We ran PET-OMat-S (machine-learned potential) on Fe2PdNi (P3m1) and found that its atomic volume is 12.6 Å³/atom.